single interstitial La atom in a-Al₃O₃N, charge +2, Fermi level at mid-gap, mean over cells' lowest sites; PBEsol on r2SCAN geometries (remark: not checked against measurements; a learned potential made the glass; charge or spin leaves the guest in some cells); incorporation energy with respect to bulk La: -1.52 eV; solution energy relative to a free lanthanum atom: -6.27 eV
single interstitial Pt atom in a-Si₃N₄, charge +2, Fermi level at mid-gap, mean over cells' lowest sites; r²SCAN (remark: not checked against measurements; a learned potential made the glass; the guest binds to a flaw of the glass in some cells); incorporation energy with respect to bulk Pt: 3.55 eV; solution energy relative to a free platinum atom: -2.12 eV
normal-density SiO₂ continuous random network generated by bond switching, one Cl2 molecule, at one cell's lowest site, centred 3.1 Å from the nearest atom of the undisturbed glass, closest contact Cl to O 2.68 Å; rev-vdW-DF2 on r2SCAN+rVV10 geometries (remark: not checked against measurements; the glass is a bond-switching model); energy of solution from the gas phase (negative if energetically favourable): -0.54 eV
an extra Au atom in amorphous Ta2N, relaxed from the largest voids, mean over sites; PBEsol on r2SCAN geometries (remark: not checked against measurements; a learned potential made the glass; an estimate, as the glass settled further at some sites); incorporation energy with respect to bulk Au: 0.42 eV
single interstitial Cd atom in a-Si₃N₄, charge +2, Fermi level at mid-gap, mean over cells' lowest sites; r2SCAN+rVV10 on r2SCAN geometries (remark: not checked against measurements; a learned potential made the glass; the guest binds to a flaw of the glass in some cells); incorporation energy with respect to bulk Cd: 1.80 eV; solution energy relative to a free cadmium atom: 0.47 eV
single interstitial La atom in a-TaB₂, relaxed from the largest voids, mean over sites; PBEsol on r2SCAN geometries (remark: not checked against measurements; a learned potential made the glass); incorporation energy with respect to bulk La: 2.41 eV
RhSi [Pnma], In on Si's site, rich limits set by the pure elements or spontaneous vacancies, ignoring other compounds; r²SCAN (remark: not checked against measurements); heat of solution of bulk indium at the Rh-rich limit: 0.17 eV; heat of solution of bulk indium at the Si-rich limit: 1.86 eV
vanadium mononitride [P6̄m2], Rhᵢ; optB86b-vdW on r2SCAN geometries (remark: not checked against measurements); heat of solution of Rh from bulk rhodium: 12.20 eV
hafnium diboride [P6/mmm], Co_Hf, rich limits set by the pure elements or spontaneous vacancies, ignoring other compounds; RPBE on r2SCAN geometries (remark: not checked against measurements; may not be converged with the cell's size); heat of solution of bulk cobalt at the Hf-rich limit: 4.24 eV; heat of solution of bulk cobalt at the B-rich limit: 1.31 eV
single Tl impurity atom in fluorosilicate glass (FSG) (SiOF) with 7% F, charge +1, Fermi level at mid-gap, mean over cells' lowest sites; PBEsol on r2SCAN geometries (remark: not checked against measurements; the glass is a bond-switching model); incorporation energy with respect to bulk Tl: 0.07 eV; solution energy relative to a free thallium atom: -2.32 eV
AlMo₃ [Pm3̄n], vanadium on the Mo site; r²SCAN (remark: not checked against measurements); defect formation energy of dissolved V, chemical potentials fixed by bulk V and bulk Mo: -0.18 eV
Ni3Si [Pm-3m], Cl trapped at a vacancy of Ni, Cl next to 4 Ni and 4 Si, including the vacancy's formation, Cl taken from Cl2 gas, removed Ni referred to the pure element; r2SCAN+rVV10 on rescaled r2SCAN geometries (remark: not checked against measurements); energy of solution ΔE_sol (ZPE not included): 3.89 eV; dissolution energy with r2SCAN zero-point correction: 3.93 eV
IrSi [Pnma], interstitial S, most stable site, S next to 1 Si and 3 Ir, host Si displaced off the lattice sites, S taken from S2 gas; RPBE on rescaled r2SCAN geometries (remark: not checked against measurements); energy of solution ΔE_sol (ZPE not included): 2.42 eV; dissolution energy with r2SCAN zero-point correction: 2.49 eV
Nb₄N₃ [I4/mmm], Mg_Nb, the lowest of the inequivalent sites, rich limits set by the pure elements or spontaneous vacancies, ignoring other compounds; optB86b-vdW on r2SCAN geometries (remark: not checked against measurements); heat of solution of bulk magnesium at the Nb-rich limit: 0.32 eV; heat of solution of bulk magnesium at the N-rich limit: -1.69 eV
HfAl₂O₅ glass, one triplet O2 molecule, at one cell's lowest site, centred 2.19 Å from the nearest atom of the undisturbed glass, closest contact O to O 2.51 Å; r2SCAN+rVV10 (remark: not checked against measurements; a learned potential made the glass; the search can miss sites where the gas takes an electron or reacts); energy of solution from the gas phase (negative if energetically favourable): 0.54 eV; zero-point energy correction to the solution energy: 0.06 eV
nickel monoaluminide [Pm3̄m], Y_Al; r²SCAN (remark: not checked against measurements); defect formation energy of dissolved Y, chemical potentials fixed by bulk Y and bulk Al: 2.27 eV
Ga₂O₃ glass, one triplet O2 molecule, at one cell's lowest site, centred 2.08 Å from the nearest atom of the undisturbed glass, closest contact O to O 2.57 Å; rev-vdW-DF2 on r2SCAN+rVV10 geometries (remark: not checked against measurements; a learned potential made the glass; the search can miss sites where the gas takes an electron or reacts); energy of solution from the gas phase (negative if energetically favourable): 0.93 eV
hexagonal titanium silicon carbide [P63/mmc], Ti-site K, lowest-energy inequivalent site; PBEsol on r2SCAN geometries (remark: not checked against measurements); defect formation energy of dissolved K, chemical potentials fixed by bulk K and bulk Ti: 6.40 eV
Ta2C [P-3m1], Ir on C's site; PBEsol on r2SCAN geometries (remark: not checked against measurements); solution energy of Ir relative to bulk Ir and diamond: 6.57 eV
tantalum mononitride [P6̄2m], Ge_N; optB86b-vdW on r2SCAN geometries (remark: not checked against measurements; may not be converged with the cell's size); solution energy of Ge relative to bulk Ge and N₂: 7.15 eV
tungsten semicarbide [P3̄1m], Zn_W, rich limits set by the pure elements or spontaneous vacancies, ignoring other compounds; r²SCAN (remark: not checked against measurements); heat of solution of bulk zinc at the W-rich limit: 1.14 eV; heat of solution of bulk zinc at the C-rich limit: 1.10 eV
additional germanium atom in an amorphous SiBCN matrix containing 8% hydrogen, charge 0, mean over cells' lowest sites; PBEsol on r2SCAN geometries (remark: not checked against measurements; the glass is a bond-switching model; the guest binds to a flaw of the glass in some cells; the glass settled further in some cells; this method may prefer other sites); incorporation energy with respect to bulk Ge: -0.16 eV; solution energy relative to a free germanium atom: -4.31 eV
single interstitial Au atom in a-Al₂O₃, charge +3, Fermi level at mid-gap, mean over cells' lowest sites; PBEsol on r2SCAN geometries (remark: not checked against measurements; a learned potential made the glass); incorporation energy with respect to bulk Au: 6.02 eV; solution energy relative to a free gold atom: 2.29 eV
interstitial Co atom in Si-rich hydrogenated amorphous silicon nitride (a-SiN:H) containing 13 at.% H, charge +3, Fermi level at mid-gap, mean over cells' lowest sites; HSE06 on r2SCAN geometries (remark: not checked against measurements; the glass is a bond-switching model; charge or spin leaves the guest in some cells; an electronic state is unsure; this method may prefer other sites); solution energy relative to a free cobalt atom: 1.34 eV
dipalladium silicide [P6̄2m], Al_Si, the lowest of the inequivalent sites, rich limits set by the pure elements or spontaneous vacancies, ignoring other compounds; PBEsol on r2SCAN geometries (remark: not checked against measurements); heat of solution of bulk aluminum at the Pd-rich limit: -2.51 eV; heat of solution of bulk aluminum at the Si-rich limit: -0.22 eV
V2N [P-31m], O trapped at a vacancy of V, O next to 5 V and 2 N, including the vacancy's formation, O taken from H2O with release of H2, removed V referred to the pure element; RPBE on rescaled r2SCAN geometries (remark: not checked against measurements); energy of solution ΔE_sol (ZPE not included): 2.13 eV; dissolution energy with r2SCAN zero-point correction: 1.94 eV
nickel monosilicide [Pnma], Cr_Ni, rich limits set by the pure elements or spontaneous vacancies, ignoring other compounds; optB86b-vdW on r2SCAN geometries (remark: not checked against measurements); heat of solution of bulk chromium at the Ni-rich limit: 1.18 eV; heat of solution of bulk chromium at the Si-rich limit: 0.20 eV
single interstitial Zn atom in a-Na₂Si₂O₅, charge +1, Fermi level at mid-gap, mean over cells' lowest sites; PBEsol on r2SCAN geometries (remark: not checked against measurements; a learned potential made the glass); incorporation energy with respect to bulk Zn: 1.06 eV; solution energy relative to a free zinc atom: -0.52 eV
an extra Mo atom in amorphous SiOₓ with x = 1.75, charge +3, Fermi level at mid-gap, mean over cells' lowest sites; r2SCAN+rVV10 on r2SCAN geometries (remark: not checked against measurements; the glass is a bond-switching model); incorporation energy with respect to bulk Mo: 10.02 eV; solution energy relative to a free molybdenum atom: 4.03 eV
La₂Si₂O₇ glass, one N2 molecule, at one cell's lowest site, centred 2.59 Å from the nearest atom of the undisturbed glass, closest contact N to O 2.62 Å; r2SCAN on r2SCAN+rVV10 geometries (remark: not checked against measurements; a learned potential made the glass; a lower site may be missing); energy of solution from the gas phase (negative if energetically favourable): 0.43 eV
tantalum disilicide [P6₂22], Cr_Si; optB86b-vdW on r2SCAN geometries (remark: not checked against measurements); defect formation energy of dissolved Cr, chemical potentials fixed by bulk Cr and bulk Si: 1.73 eV
tantalum heminitride [P3̄1m], La_Ta; optB86b-vdW on r2SCAN geometries (remark: not checked against measurements); defect formation energy of dissolved La, chemical potentials fixed by bulk La and bulk Ta: 2.87 eV